Task: estimate the HISS result for a two-dimensional crystal of NiMn2O8 (P-3, trigonal) (2 layers).
Answer: ionization potential 9.41 eV

Task: estimate the HSE06 result for a neutral In vacancy (site 2 of 2) in InGaAl2N4 (P3m1) (48-atom cell, from the pure elements) (remark: doubtful: it includes the strain energy of another functional's geometry).
Answer: defect formation energy 5.77 eV

Task: estimate the LDA result for Bi2PbPo4 (R-3m, rhombohedral).
Answer: energy of formation -0.15 eV per atom

Task: estimate the r²SCAN+D3(BJ) result for a two-dimensional crystal of PdP2S6 (C2, monoclinic) (2 layers).
Answer: ionization potential 6.39 eV